Computed values

Formula	Space group	System	Theory	Remark	Result
InGaZnO4	P2/m	Al on Zn's site next to a vacancy of O, an ordered alloy	HSE06	-	net spin moment (charge +3) 0 μB; net spin moment (charge +1) 0 μB
alpha-quartz SiO2	-	B-Mg pair (B_Si–Mg_Si)	HSE06	B_Si–Mg_Si(-3) may not be converged	net spin moment (charge -3) 0 μB